{"formula": "SiH₃N(CH₃)₂ on CH₃-covered, Si-terminated NbSi₂(101̄2) (CH₃ coverage 7.8 nm⁻²)", "case": "surface cell area 1.53 nm²", "xc": "rev-vdW-DF2", "remark": "this method missed its lab check on clean surfaces; the surface itself rearranges; may include a further rebuilding of the surface", "adsorption energy (negative if bound) [eV]": -0.36}
{"formula": "hexagonal lanthanum sesquioxide", "sg": "P3̄m1, no. 164", "case": "Fe-for-La substitution, total magnetization (μB): 5 for q = 0, 4 for q = -1", "xc": "HISS", "mass-weighted displacement ΔQ between the charge states (0/-1) [amu^½ Å]": 5.13, "largest displacement of an atom between the charge states (0/-1) [Å]": 0.77}
{"formula": "wurtzite aluminium nitride", "sg": "P6₃mc, no. 186", "case": "defect pair of a Zr-for-Al substitution and a Zr-for-Al substitution, charge -1, spin 1/2, about Cs symmetry, nucleus: N with 3 Al at 1.87 to 1.88 Å and 2 Zr at 2.17 to 2.62 Å, 2.62 Å from the atom with the most spin", "xc": "r2SCAN on HSE06 geometries", "remark": "in a test radical the isotropic part was over 25% off the all-electron value", "isotropic ¹⁴N hyperfine coupling a [MHz]": 1.02, "axial ¹⁴N hyperfine coupling b (A∥ = a + 2b) [MHz]": 1.53}
{"formula": "bixbyite In2O3", "sg": "Ia-3", "case": "Ir on In's site, S6-symmetric In site, charge +1, 1 unpaired electron", "xc": "r²SCAN", "distance from Ir to O (the 4 nearest O) [Å]": 2.02, "stretching force constant between Ir and O (the 4 nearest O) [eV/Å²]": 8.7, "distance from Ir to O (the 5th to 6th nearest O) [Å]": 2.08, "stretching force constant between Ir and O (the 5th to 6th nearest O) [eV/Å²]": 8.1}